Calculated properties

Calculations on the reaction O-H* + Hf(MeCp)2Me(OMe) → O-Hf(MeCp)Me(OMe)* + MeCpH (first ligand exchange) on α-cristobalite SiO2(101) with 4.9 single silanols per nm² (1.63 nm² cell) with transition-state theory on rev-vdW-DF2//r²SCAN+rVV10 (remark: r2SCAN+rVV10 missed its lab check on barriers) yield a log10 of the rate constant of crossing the barrier in s⁻¹ (from the adsorbed state, 100 °C) of -3.1, a log10 of the rate constant of crossing the barrier in s⁻¹ (from the adsorbed state, 200 °C) of 0.2, a log10 of the rate constant of crossing the barrier in s⁻¹ (from the adsorbed state, 300 °C) of 2.4 and a log10 of the rate constant of crossing the barrier in s⁻¹ (from the adsorbed state, 400 °C) of 3.9.
With transition-state theory on rev-vdW-DF2//r²SCAN+rVV10, we obtain for the reaction H* + H* → H2(g) (recombinative desorption) at neighbouring atoms of two dimers in one row (Si-H and Ge-H) on H-passivated Si(001)-(2×1) (in-plane supercell area 2.36 nm²) (remark: r2SCAN+rVV10 missed its lab check on barriers) a log10 of the rate constant of crossing the barrier in s⁻¹ (400 °C) of 1.5, a log10 of the rate constant of crossing the barrier in s⁻¹ (600 °C) of 4.5, a log10 of the rate constant of crossing the barrier in s⁻¹ (800 °C) of 6.3 and a log10 of the rate constant of crossing the barrier in s⁻¹ (1000 °C) of 7.6.
With transition-state theory on ωB97M-V//r²SCAN+rVV10, we obtain for the reaction Ge2H6(g) + H* → GeH3* + GeH4(g) (exchange with a surface group; the molecule's Ge atom gives one of its own H atoms to the leaving group, and takes the surface's) at a surface Si atom on H-passivated Si(001)-(2×1) with +1.5% biaxial in-plane strain (in-plane supercell area 2.44 nm²) (remark: not checked against measurements) a log10 of the rate constant of crossing the barrier in s⁻¹ (from the adsorbed state, 800 °C) of 5.5 and a log10 of the rate constant of crossing the barrier in s⁻¹ (from the adsorbed state, 1000 °C) of 6.8.
With transition-state theory on rev-vdW-DF2//r²SCAN+rVV10, we obtain for the reaction BH3(g) → BH2* + H* (dissociative adsorption) at neighbouring atoms of two dimers in one row (bare Ge and bare Ge) on 2×1-reconstructed clean Ge(001) (in-plane supercell area 2.56 nm²) (remark: r2SCAN+rVV10 missed its lab check on barriers) a log10 of the rate constant of crossing the barrier in s⁻¹ (from the adsorbed state, 300 °C) of 7.9, a log10 of the rate constant of crossing the barrier in s⁻¹ (from the adsorbed state, 400 °C) of 8.7 and a log10 of the rate constant of crossing the barrier in s⁻¹ (from the adsorbed state, 500 °C) of 9.2.